Computed values

| Compound | Case | Method | Remark | s-projected atomic spin population (PAW sphere) [electrons] | p-projected spin density integrated over the atomic PAW sphere [electrons] |
|---|---|---|---|---|---|
| amorphous InGaZnO4 of low density (4.75 g/cm³) | O atom (neighbours Zn at 1.89 Å (which has 4 O), In at 2.07 Å (3 O), In at 2.15 Å (5 O); 2.95 Å from the defect) at an O vacancy holding one H (charge 0; as H on metal; the missing O was bonded to 2 In, 1 Ga and 1 Zn; nearest metals Zn at 2.0 Å, Ga at 2.2 Å, In at 2.6 Å, In at 2.9 Å and Ga at 3.2 Å) | r2SCAN | a learned potential made the glass; this form is never the stable one in HSE06 | 0.007 | 0.076 |